Simulation summary

* Ba4Ti3O10 (space group Fmm2), holes: HSE06+SOC Seebeck coefficient at 300 K (doping 1e+18 per cm³) 770 μV/K, Seebeck coefficient at 300 K (doping 1e+19 per cm³) 571 μV/K, Seebeck coefficient at 300 K (doping 1e+20 per cm³) 372 μV/K, Seebeck coefficient at 300 K (doping 1e+21 per cm³) 170 μV/K
* O₅Ta₂ (space group C2/m), electron carriers: HSE06+SOC Seebeck coefficient at 300 K (doping 1e+18 per cm³) -453 μV/K, Seebeck coefficient at 300 K (doping 1e+19 per cm³) -260 μV/K, Seebeck coefficient at 300 K (doping 1e+20 per cm³) -105 μV/K, Seebeck coefficient at 300 K (doping 1e+21 per cm³) -46 μV/K
* C6H6AgBF4N4 (space group Pc), electrons: r2SCAN+SOC Seebeck coefficient at 300 K (doping 1e+18 per cm³) -685 μV/K, Seebeck coefficient at 300 K (doping 1e+19 per cm³) -487 μV/K, Seebeck coefficient at 300 K (doping 1e+20 per cm³) -287 μV/K, Seebeck coefficient at 300 K (doping 1e+21 per cm³) -87 μV/K
* CdMgTe₂ (space group I4̄2d), electron carriers: r2SCAN+SOC Seebeck coefficient at 300 K (doping 1e+18 per cm³) -262 μV/K, Seebeck coefficient at 300 K (doping 1e+19 per cm³) -100 μV/K, Seebeck coefficient at 300 K (doping 1e+20 per cm³) -26 μV/K
* C₄H₈BNaO₄ (space group C2/c), electron carriers: r2SCAN+SOC Seebeck coefficient at 300 K (doping 1e+18 per cm³) -572 μV/K, Seebeck coefficient at 300 K (doping 1e+19 per cm³) -374 μV/K, Seebeck coefficient at 300 K (doping 1e+20 per cm³) -184 μV/K, Seebeck coefficient at 300 K (doping 1e+21 per cm³) -50 μV/K
* BaF₁₂P₂ (space group P4̄m2), holes in the valence band: HSE06+SOC (remark: The holes are so heavy that they may hop rather than move in bands, which the calculation assumes) Seebeck coefficient at 300 K (doping 1e+18 per cm³) 816 μV/K, Seebeck coefficient at 300 K (doping 1e+19 per cm³) 618 μV/K, Seebeck coefficient at 300 K (doping 1e+20 per cm³) 419 μV/K, Seebeck coefficient at 300 K (doping 1e+21 per cm³) 219 μV/K
* Cu₂S₄TaTl (space group Ama2), holes in the valence band: HSE06+SOC Seebeck coefficient at 300 K (doping 1e+18 per cm³) 612 μV/K, Seebeck coefficient at 300 K (doping 1e+19 per cm³) 415 μV/K, Seebeck coefficient at 300 K (doping 1e+20 per cm³) 232 μV/K, Seebeck coefficient at 300 K (doping 1e+21 per cm³) 87 μV/K
* TiP2S6 (space group Fdd2), holes: r2SCAN+SOC Seebeck coefficient at 300 K (doping 1e+18 per cm³) 672 μV/K, Seebeck coefficient at 300 K (doping 1e+19 per cm³) 473 μV/K, Seebeck coefficient at 300 K (doping 1e+20 per cm³) 277 μV/K, Seebeck coefficient at 300 K (doping 1e+21 per cm³) 89 μV/K